[r2SCAN+rVV10] TlScGeBr6 (space group P312, #149): hole eff. mass (ab plane) = 1.9 mₑ, effective hole mass along the crystallographic c axis = 2.2 mₑ
[r2SCAN+U] Co2FeSnO6 (space group R3, #146): EFG tensor eigenvalue V_zz for Fe = 2.63 ×10²¹ V/m², asymmetry parameter of the electric field gradient at Fe = 0.00, EFG tensor eigenvalue V_zz for Sn = 4.23 ×10²¹ V/m², asymmetry parameter of the electric field gradient at Sn = 0.00
[DFT-r2SCAN] Na3Pu3SnS8 (space group R-3m, #166): d_NN(Sn–S) = 2.61 Å, d_NN(Pu–S) = 2.79 Å, d_NN(Na–S) = 2.92 Å
[r2SCAN+rVV10] CaLa3Y2Se6 (space group C2/m, #12): interband ε_2 at 3 eV = 1.2, interband ε_2 at 5 eV = 6.5
[r2SCAN+rVV10] K5InBr6 (space group C2/m, #12): m_h* at 8° from [101] = 2.8 mₑ, m_h* at 7° from [10−1] = 8.1 mₑ, b-axis hole effective mass = 21 mₑ
[DFT-r2SCAN] BaLa2In2 (space group P4/mbm, #127): volume magnetization μ_0M = 0.024 T, Fermi-level spin polarization = 16 %
[r2SCAN+rVV10] Sb11S18 (space group P1, #1): resistivity–mean free path product along the worst axis = 982 ×10⁻¹⁶ Ω m²
[DFT-r2SCAN] potassium fluorozirconate (K2ZrF6) (space group C2/c, #15): per-atom electron population of the occupied K(3p) states = 6.0, barycentre of the filled part of the K 3p band referenced to the valence band edge E_v = -9.45 eV, per-atom electron population of the occupied Zr(4d) states = 1.5, barycentre of the filled part of the Zr 4d band referenced to the valence band edge E_v = -2.90 eV, per-atom electron population of the occupied F(2p) states = 5.6, barycentre of the filled part of the F 2p band referenced to the valence band edge E_v = -1.54 eV
[DFT-r2SCAN] Zr4IrZn (space group I422, #97): shear modulus of elasticity = 32.7 GPa, elastic modulus (E) = 90.4 GPa, Poisson ratio (ν) = 0.38, D_calc = 8.67 g/cm3, bulk modulus −V(∂P/∂V) = 128 GPa, Ranganathan–Ostoja-Starzewski anisotropy index = 0.80
[DFT-r2SCAN] NbNi (space group R-3m, #166): cell volume per atom = 14.0 Å³ per atom
[DFT-r2SCAN] Ba2Mg5Zn12 (space group R-3m): density of states at the Fermi level = 0.33 per eV per atom
[DFT-r2SCAN] Na6VF12 (space group P-1): m_e* (DOS) = 19 mₑ, effective density of states at the conduction band edge at room temperature = 2.1e+21 per cm³, CB1–CB2 separation within the CBM spin channel = 0.32 eV, hole density-of-states effective mass = 25 mₑ, effective DOS N_v (T = 300 K) = 3.1e+21 per cm³, valence-band separation E_v1 − E_v2 within the VBM spin channel = 0.03 eV
[DFT-r2SCAN] Eu3RuO7 (space group Cmcm, #63): rate of change of the band gap with pressure = 13.6 meV/GPa, calculated dE_g/d ln V = -1.77 eV, calculated a_V (lowest direct gap) = -1.78 eV, d(log moment)/d(log volume) = 0.06, bulk modulus −V(∂P/∂V) = 130 GPa
[DFT-r2SCAN] Mg2Ga7 (space group P-31m, #162): density of states at the Fermi level = 0.32 per eV per atom
[DFT-r2SCAN] CsCuH2F8 (space group C2/m, #12): calculated lowest direct bandgap = 1.15 eV
[DFT-r2SCAN] ScHfCo4 (space group F-43m, #216): EFG tensor eigenvalue V_zz for Sc = 0.00 ×10²¹ V/m², EFG tensor eigenvalue V_zz for Hf = 0.00 ×10²¹ V/m², EFG tensor eigenvalue V_zz for Co = -4.78 ×10²¹ V/m², asymmetry parameter of the electric field gradient at Co = 0.00, unsigned quadrupole coupling constant (QCC) of Co = 48.6 MHz, frequency of the uppermost Co NQR line = 10.4 MHz
[DFT-r2SCAN] Sc3HfIr12 (space group P4/mmm): scandium 3d density of states at the Fermi energy per eV per scandium atom = 0.60, hafnium 5d density of states at the Fermi energy per eV per hafnium atom = 0.52, iridium 5d density of states at the Fermi energy per eV per iridium atom = 0.96
[DFT-r2SCAN] Pt2AuAl2 (space group P4/mbm, #127): total DOS at the Fermi energy calculated with SOC = 0.19 per eV per atom
[r2SCAN+U+rVV10] Fe2ScCl8 (space group Cm, #8): hole effective mass at 8° from the c axis = 11 mₑ, b-axis hole effective mass = 19 mₑ
[r2SCAN+rVV10] Ba2RhCu (space group P63/mmc, #194): EFG tensor eigenvalue V_zz for Cu = 5.65 ×10²¹ V/m², asymmetry parameter of the electric field gradient at Cu = 0.00, unsigned quadrupole coupling constant (QCC) of Cu = 30.0 MHz, frequency of the uppermost Cu NQR line = 15.0 MHz
[DFT-r2SCAN] Zr2Mo (space group C2/m, #12): EFG tensor eigenvalue V_zz for Zr = 1.65 ×10²¹ V/m², asymmetry parameter of the electric field gradient at Zr = 0.35, unsigned quadrupole coupling constant (QCC) of Zr = 7.03 MHz, frequency of the uppermost Zr NQR line = 2.06 MHz, EFG tensor eigenvalue V_zz for Mo = 4.91 ×10²¹ V/m², asymmetry parameter of the electric field gradient at Mo = 0.04
[r2SCAN+U] CaMn2O(PO4)2 (space group Pnma, #62): opposite-spin valence band edge below the VBM = 1.29 eV, CBM offset between the two spin channels = 2.54 eV
[DFT-r2SCAN] YMg2Ag2Sn2 (space group R-3m): interband ε_2 at 0.5 eV = 7.6, interband ε_2 at 0.75 eV = 6.4, interband ε_2 at 1 eV = 10, interband ε_2 at 1.25 eV = 15, interband ε_2 at 1.5 eV = 21, interband ε_2 at 2 eV = 23
[r2SCAN+rVV10 shifted to the HSE06 gap] Cd(SH)Br (space group P63mc, #186): direct-transition absorption onset at α = 1 × 10⁴ cm⁻¹ = 3.89 eV, calculated absorption edge offset above E_g = 0.25 eV, direct-transition absorption onset at α = 10 × 10⁴ cm⁻¹ = 4.89 eV, absorption coefficient at 589 nm from direct transitions = 0.00 per μm, theoretical maximum power conversion efficiency of a 0.5 μm thick solar cell from direct absorption = 0.2 %